[HISS] Y5LuN6 (space group C2/m): computed direct band gap = 2.136 eV